Computed values

1. CsCuBr$_2$I [I4/mmm, #139]: PET-OMAD-S (machine-learned potential) (remark: doubtful: the cell is unstable against strain in DFT) C11 35.87 GPa, C12 5.86 GPa, C13 2.54 GPa, C33 26.38 GPa, C44 5.23 GPa
2. HfSn$_2$O$_6$ [P$\bar{3}$1m, #162]: DFT-r2SCAN K$_0$ 210 GPa